Calculated properties

CaNb2O6 (P-31m) was studied in r²SCAN, where its magnetic moment equals 0.00 μB per atom.
ZnMoN2 (10-13) (No. 186) was studied in r²SCAN+rVV10, where its surface energy equals 2.53 J/m².
La5GaSe4 (No. 87) was studied in r²SCAN+rVV10, where its magnetic moment equals 0.00 μB per atom.
InRhO3 (No. 148) was studied in r²SCAN, where its modulus of rigidity (G) equals 71 GPa and its Young's modulus E equals 189 GPa.
The (110) surface of Pd2AgSi3Sb2P6 (I-42m) was studied in PBEsol, where its surface energy equals 0.90 J/m².
Within r²SCAN+U, 3R-CuRhO2 (11-20) is found to have a surface energy of 1.60 J/m².
RaTiO3 (R3m) was studied in DD-RSH-CAM with spin-orbit coupling, where its calculated DD-RSH-CAM minimum direct gap minus fundamental gap equals 0.14 eV.
Within r²SCAN+rVV10, Hf2BeGeTe (No. 187) is found to have an E_form of -0.71 eV atom⁻¹.
LaGaTeO6 (No. 149) (temperature: 300) was studied in Boltzmann equation in r²SCAN, where its r2SCAN BTE lattice thermal conductivity at 300 K, averaged over x, y and z equals 7.18 W/mK, its r2SCAN phonon thermal conductivity κph in the direction of poorest heat conduction at 300 K equals 6.50 W/mK, its ratio of κL in the most conductive direction to that in the least conductive at 300 K (Boltzmann transport, r²SCAN) equals 1.16, its mean fractional phonon linewidth at T = 300 K from r²SCAN Boltzmann transport calculations equals 1.49 % and its relative coherence contribution to the lattice thermal conductivity at 300 K (BTE, r2SCAN) equals 3.11 %.
Within r²SCAN, quartz-type AlAsO4 is found to have a maximum directional lattice thermal conductivity at 300 K from the Boltzmann transport equation with r2SCAN of 7.34 W/mK.
α-ThSi2-type LaSi2 was studied in r²SCAN, with independent particles, where its Im(ñ) of the film at 193 nm equals 2.22, its real part of the film's complex refractive index at 193 nm equals 1.35 and its thickness giving an optical density (OD) of 3 at a wavelength of 193 nm equals 49 nm.
Ca6CBi2 (No. 123) was studied in r²SCAN, where its bulk modulus K equals 37 GPa.
Within r²SCAN, Sc2Mo3O12 (No. 60) is found to have a cell volume per atom of 18.2 Å^3/atom.
Within Boltzmann equation in r²SCAN, BaCu2O4 (Cmmm) (temperature: 300) is found to have a r2SCAN BTE lattice thermal conductivity at 300 K, averaged over x, y and z of 12.31 W/mK, a r2SCAN phonon thermal conductivity κph in the direction of poorest heat conduction at 300 K of 4.25 W/mK, a ratio of the largest to the smallest principal lattice thermal conductivity at 300 K calculated with r2SCAN of 6.3, an average frequency-normalised phonon broadening at 300 K at the r2SCAN level of 1.4 % and a relative coherence contribution to the lattice thermal conductivity at 300 K (BTE, r2SCAN) of 2.20 %.
Within r²SCAN, dolomite-type CaSn(BO3)2 is found to have an E_form of -2.63 eV atom⁻¹.
Fe2CoAs2P4 (No. 14) was studied in r²SCAN, where its magnetic moment equals 0.00 μB per atom.